We ran r2SCAN meta-GGA on H_i-V_Ga in monoclinic gallium(III) oxide (remark: v_Ga–H_i can rearrange into a lower defect) and found that its (-/2-) charge transition level above the VBM is 1.33 eV. When the (001) PbFCl-type NdSeF surface (terminated by Se over Nd) is calculated with r2SCAN meta-GGA (remark: 4f levels left out), the azimuthally averaged tensile surface stress is 2.6 N/m. When gold interstitial migration in 4H-silicon carbide (1+ charge state) is calculated with r2SCAN meta-GGA (remark: this method missed its lab check), the diffusion barrier in the (0 0 1) plane is 0.90 eV. When Sn_Sb in trigonal AlSnSbO6 (P-31c) is calculated with r2SCAN with HSE06 band edges (remark: further charges may be stable), the E_ZPL (electron capture, initial charge 0) is 2.18 eV, the reorganization energy for electron capture by the q = 0 defect is 1.12 eV, the mean phonon energy ħω for electron capture at q = 0 is 57 meV, the lower bound on the HR factor for electron capture at charge 0 is 19.8, the configuration-coordinate crossing-point barrier for electron capture by the 0 charge state is 0.25 eV and the vertical emission energy for radiative electron capture by the 0 state is 1.06 eV. When a random alloy of Ni0.492Al0.508 (Fm-3m) is calculated with r2SCAN meta-GGA, the mixing energy is -378.1 meV/atom, the regular solution parameter Ω is -1.513 eV per shared site, the net magnetic spin moment μ_spin is 0.00 μ_B/atom, the crystallographic density Dx is 5.76 g cm⁻³ and the relative excess volume V^E/V_Vegard is -6.0 %. We ran r2SCAN meta-GGA on the (010) monoclinic Ba3Ag4Au2 surface (C2/m) (terminated by Ba3Ag4Au2 over Ba3Ag4Au2) and found that its E_surf is 0.68 J/m2. We ran r2SCAN with HSE06 band edges on cooperite (platinum monosulfide) and found that its p-type pinning energy E_pin(p) − E_VBM is -1.06 eV and its n-type Fermi-level limit below the conduction band edge is -0.29 eV. We ran r2SCAN+rVV10 on the (110) tetragonal ordered Cd0.5Zn0.5Te surface (I-42d) (terminated by Te over CdZn) and found that its E_surf is 0.40 J/m2.